Computed values

Task: estimate the HSE06 on r2SCAN geometries result for an In atom (neighbours O at 2.12, 2.25, 2.26 and 2.38 Å; nearest metal Zn at 2.96 Å; 2.42 Å from the defect) with the most spin in its sphere at an O vacancy holding one H (charge 0; as H on metal; the missing O was bonded to 2 In and 2 Zn; nearest metals In at 2.1 Å, Zn at 2.4 Å, In at 2.4 Å, Zn at 2.6 Å and Ga at 4.1 Å) in amorphous InGaZnO4 of low density (5.24 g/cm³) (remark: a learned potential made the glass; this form is never the stable one in HSE06).
Answer: local s spin magnetization inside the PAW sphere 0.196 electrons, p-projected spin density integrated over the atomic PAW sphere 0.073 electrons and d-orbital spin population in the atom's PAW sphere 0.004 electrons

Task: estimate the LAK on r2SCAN geometries result for an O atom (neighbours Zn at 1.89 Å (which has 3 O), Ga at 1.92 Å (4 O), Zn at 2.07 Å (4 O); 2.4 Å from the defect) at an O vacancy (charge +1; the missing O was bonded to 1 Ga and 2 Zn; nearest metals Zn at 1.7 Å, Ga at 1.9 Å, Zn at 2.1 Å, Ga at 3.1 Å and Ga at 3.4 Å) in amorphous Ga-Zn oxide (Ga:Zn = 1:1) (remark: a learned potential made the glass; this form is never the stable one in HSE06).
Answer: local s spin magnetization inside the PAW sphere 0.005 electrons and p-projected spin density integrated over the atomic PAW sphere 0.042 electrons

Q: What does HSE06 on r2SCAN geometries give for an In atom (neighbours O at 2.10, 2.12, 2.28 and 2.30 Å; nearest metal Ga at 3.22 Å; 2.1 Å from the defect) with the most spin in its sphere at an O vacancy (charge +1; the missing O was bonded to 4 In; nearest metals In at 2.1 Å, In at 2.2 Å, In at 2.6 Å, In at 2.6 Å and In at 3.7 Å) in a-In–Ga–Zn–O with cation ratio In:Ga:Zn = 3:1:1 (remark: a learned potential made the glass; the structure isn't a minimum in HSE06; it may ionize in a larger cell; this form is never the stable one in HSE06)?
A: The local s spin magnetization inside the PAW sphere is 0.091 electrons, the p-projected spin density integrated over the atomic PAW sphere is 0.045 electrons and the d-orbital spin population in the atom's PAW sphere is 0.010 electrons.

Q: What does LAK on r2SCAN geometries give for an O atom (neighbours Ga at 1.85 Å (which has 4 O), Ga at 1.88 Å (4 O), Ga at 2.08 Å (5 O); 2.62 Å from the defect) at an O vacancy holding one H (charge 0; as H on metal; the missing O was bonded to 3 Ga; nearest metals Ga at 1.7 Å, Ga at 1.8 Å, Ga at 2.1 Å, Ga at 3.4 Å and Ga at 3.4 Å) in amorphous Ga2O3 (remark: a learned potential made the glass; this form is never the stable one in HSE06)?
A: The local s spin magnetization inside the PAW sphere is 0.003 electrons and the p-projected spin density integrated over the atomic PAW sphere is 0.032 electrons.